Calculated properties

Compound; Case; Functional; Remark; Result
α-cristobalite SiO2(101) with 4.9 single silanols per nm²; band of the antisymmetric Hf-Cl stretch of Cl bonded to Hf (one mode per cell) at the reacting site after the step Ta-O-H* + HfCl4 → Ta-O-HfCl3* + HCl (earlier: TaCl5 binds at O-H and loses Cl as HCl, then H2O replaces the grafted group's Cl with OH, releasing HCl (four times)), 1.6 nm² cell; DFT (PBEsol); "not checked against measurements; the product may have lower forms; less sure, as it couples to atoms that were held"; infrared band strength per cell for out-of-plane polarisation 2.6 km/mol
amine-functionalized monoclinic HfO₂(001) (3.8 bridging NH₂ per nm², 3.8 bridging OH per nm²); "band of the bend of OH bonded to two Hf (the lower in wavenumber of 2 such; 3 modes per cell) at the reacting site before the step N-H* + MoO2Cl2 → N-MoO2Cl* + HCl, 1.1 nm² surface cell"; DFT (PBEsol); not checked against measurements; infrared band strength per cell for out-of-plane polarisation 37 km/mol
β-Si₃N₄(0001) (NH₂: 6.0 nm⁻², NH: 6.0 nm⁻²); band of the scissor of NH2 bonded to Si (2 modes per cell) at the reacting site after the step N-H* + Mo(NtBu)2(NMe2)2 → N-Mo(NtBu)2(NMe2)* + HNMe2, 1.5 nm² surface cell; DFT (PBEsol); "not checked against measurements; the product may have lower forms"; infrared band strength per cell for out-of-plane polarisation 34 km/mol
4H-SiC(0001), with one H on each top Si atom; band of the bend of SiH bonded to three C (10 modes per cell) at the reacting site before the step Si-H* + Hf(NMe2)4 → Si-Hf(NMe2)3* + HNMe2, 1.0 nm² cell; DFT (PBEsol); "not checked against measurements; rough, from few k-points"; in-plane IR intensity per cell (x + y) 3300 km/mol